Simulation summary

Task: estimate the r2SCAN+rVV10 result for the TiN/o-Hf0.5Zr0.5O2/TiN stack in short circuit ((001)-oriented Pca2_1 film, Ti-terminated (111) electrodes) (8 cation planes thick, ordered alloy, rock-salt TiN strained to fit the film, abrupt single-domain model, polarization counted from cubic fluorite, with Y in place of all the outermost cations and 1/2 O removed for each outermost cation at its top interface, polarized away from the top interface) (remark: not checked against measurements; the film became distorted at an interface).
Answer: zero-field Pz of the mid-film structure (cubic fluorite reference) 40.1 μC/cm², D at the film center 36.3 μC/cm², out-of-plane strain at the film center relative to bulk with the same in-plane lattice parameters 0.4 % and mean bulk cation–anion polar displacement along the out-of-plane direction 0.29 Å

Q: What does r2SCAN+rVV10 give for the short-circuited V/PbZr0.5Ti0.5O3/V heterostructure (tetragonal P4mm film, all layers (001)-oriented) (16 cation planes thick, ending in (Zr,Ti)O2 below and PbO above, ordered alloy, bcc V strained to fit the film, single domain, polarized away from the top interface) (remark: not checked against measurements; the electrode is strained by up to 5.3%; an interface reacted; carriers spilled into the film in r2SCAN+rVV10, so barriers and fields reflect a pinned band edge, not the interface)?
A: The normal component of the zero-field polarisation for the structure at the film's mid-thickness is 71.9 μC/cm² and the D at the film center is 69.2 μC/cm².

Q: What does r2SCAN+rVV10 give for the short-circuited Cr/PbTiO3/Cr heterostructure (tetragonal P4mm film, all layers (001)-oriented) (16 cation planes thick, ending in TiO2 below and PbO above, bcc Cr strained to fit the film, abrupt single-domain model, polarized away from the top interface) (remark: not checked against measurements; carriers spilled into the film in r2SCAN+rVV10, so barriers and fields reflect a pinned band edge, not the interface)?
A: The normal component of the zero-field polarisation for the structure at the film's mid-thickness is 89.3 μC/cm².